* KRbAs$_2$F$_8$ [C2]: BEEF-vdW formation enthalpy -2.52 eV per atom
* PtLiH [P4/mmm]: BEEF-vdW mean density of states in a window of roughly ±0.2 eV centred on E$_F$ 0.138 states/eV per atom, modulus of rigidity (Hill average) 44.03 GPa, Hill-averaged Young's modulus 114.6 GPa, elastic modulus C$_{11}$ 292.6 GPa, elastic modulus C$_{12}$ 77.15 GPa, elastic modulus C$_{13}$ 36.84 GPa
* Al$_5$Pt$_4$Rh [P4/mmm], lattice fixed to that of RhNi$_4$Al$_5$: HSE06 mean density of states in a window of roughly ±0.2 eV centred on E$_F$ 0.309 states/eV per atom
* Cu$_3$FeC$_6$N$_6$ [P$\bar{3}$1m]: PET-OMat-S (machine-learned potential) (remark: doubtful: it relaxed to a cell whose proportions differ from the given one's by over 8%) cell volume per atom 17.3 Å³/atom